Calculated properties

Formula & Space group & Method & Remark & d$_{avg}$ (N site to first-shell neighbours) [Å] \\
\hline
InGaB$_3$N$_5$ & No. 8 & r²SCAN & doubtful: the result may have an error that comes from the set-up or the analysis & 1.704 \\